DFT (r2SCAN) gives Ca$_{4}$Bi$_{2}$O$_{9}$ (space group P$\bar{3}$c1, No. 165) a n(Bi 6s) per atom summed over filled states of 1.0, a centre of gravity of the occupied Bi 6s states with respect to the top of the valence band of -8.13 eV, a n(Bi 6p) per atom summed over filled states of 1.1, a centre of gravity of the occupied Bi 6p states with respect to the top of the valence band of -3.28 eV, a n(O 2p) per atom summed over filled states of 5.1 and a centre of gravity of the occupied O 2p states with respect to the top of the valence band of -1.29 eV.